| Compound | Space group | Method | Result | experiment |
|---|---|---|---|---|
| HoOCl | #59 | r²SCAN+rVV10 | density 5.66 g/cm³; energy above competing phases 91 meV/atom | - |
| Cs₂HgSnTe₄ | I4̄2m | r²SCAN+rVV10 | density 5.86 g/cm³; cohesive energy 2.70 eV/atom | - |
| ThMgCd<sub>2</sub> | #225 | r2SCAN meta-GGA | density 8.02 g/cm³; energy above competing phases 19 meV/atom; cohesive energy 2.60 eV/atom; states at Fermi level 0.36 per eV per atom | - |
| LaAcF<sub>6</sub> | #59 | r²SCAN+rVV10 | density 6.97 g/cm³; energy above competing phases 21 meV/atom; cohesive energy 6.25 eV/atom | - |
| Li<sub>3</sub>ZnInSi<sub>2</sub> | #160 | r²SCAN+rVV10 | density 3.64 g/cm³; cohesive energy 2.89 eV/atom | - |
| Ti<sub>2</sub>Ni<sub>5</sub>Pt | #63 | r2SCAN meta-GGA | density 10.02 g/cm³; energy above competing phases 9 meV/atom; states at Fermi level 0.16 per eV per atom | - |
| Li<sub>2</sub>BaAg<sub>2</sub> | #129 | r²SCAN+rVV10 | density 4.46 g/cm³; cohesive energy 2.42 eV/atom | - |
| Li<sub>2</sub>Co<sub>2</sub>(SO<sub>4</sub>)<sub>3</sub> | #1 | r²SCAN+U | density 2.82 g/cm³; energy above competing phases 43 meV/atom | - |
| TlFeCl<sub>4</sub> | #40 | GGA-PBE | density 3.23 g/cm³; energy above competing phases -99 meV/atom; cohesive energy 3.07 eV/atom | - |
| LiMo4S8 | P-6m2 | r2SCAN meta-GGA | density 4.30 g/cm³; energy above competing phases 78 meV/atom; cohesive energy 4.62 eV/atom; states at Fermi level 0.48 per eV per atom | - |
| MgMnSi | P4/nmm | r2SCAN meta-GGA | density 3.14 g/cm³; energy above competing phases 154 meV/atom; cohesive energy 3.33 eV/atom; states at Fermi level 0.04 per eV per atom | - |
| Cu2MgMn3O8 | R-3m | r²SCAN+rVV10 | density 5.30 g/cm³; cohesive energy 5.00 eV/atom | - |
| Bi<sub>2</sub>SnTe<sub>4</sub> | #166 | r²SCAN+rVV10 | density 7.29 g/cm³; cohesive energy 2.93 eV/atom | density = 7.49 g/cm³ (trigonal, calculated from lattice parameters) |
| NaCu<sub>2</sub>SbS<sub>4</sub> | #121 | r2SCAN meta-GGA | density 3.84 g/cm³; energy above competing phases 63 meV/atom; cohesive energy 3.39 eV/atom | - |
| perovskite BiRhO<sub>3</sub> | - | r2SCAN meta-GGA | density 9.82 g/cm³; energy above competing phases 25 meV/atom; cohesive energy 4.32 eV/atom | - |
| UOCl<sub>3</sub> | #136 | r²SCAN+rVV10 | density 4.63 g/cm³; energy above competing phases -1 meV/atom; cohesive energy 4.99 eV/atom | - |
| Tl2Ba2W3O12 | P1 | GGA-PBEsol | density 6.01 g/cm³ | - |
| Cs<sub>2</sub>HfW<sub>3</sub>O<sub>12</sub> | #166 | r2SCAN meta-GGA | density 6.97 g/cm³; energy above competing phases 16 meV/atom; cohesive energy 6.29 eV/atom | - |
| Na<sub>2</sub>CdSe<sub>2</sub> | #19 | r²SCAN+rVV10 | density 4.08 g/cm³; energy above competing phases 25 meV/atom; cohesive energy 2.85 eV/atom | - |
| Pb2MgF6 | I4/mmm | r2SCAN meta-GGA | density 7.60 g/cm³; energy above competing phases 6 meV/atom; cohesive energy 4.37 eV/atom | - |
| Zr2AsTe | P63/mmc | r2SCAN meta-GGA | density 7.03 g/cm³; energy above competing phases -7 meV/atom; cohesive energy 5.32 eV/atom; states at Fermi level 0.42 per eV per atom | - |
| LuFe8Co4 | I4/mmm | GGA-PBE | density 8.68 g/cm³; energy above competing phases 26 meV/atom; cohesive energy 4.96 eV/atom; states at Fermi level 0.88 per eV per atom | - |
| MnFe<sub>3</sub>Si | #160 | r2SCAN meta-GGA | density 7.21 g/cm³; cohesive energy 4.50 eV/atom; states at Fermi level 0.718 per eV per atom | - |
| chalcopyrite LiInSe<sub>2</sub> | - | GGA-PBE | density 4.29 g/cm³; energy above competing phases -72 meV/atom; cohesive energy 3.17 eV/atom | LiInSe2 (orthorhombic, Pna21): density = 4.47 g/cm³ |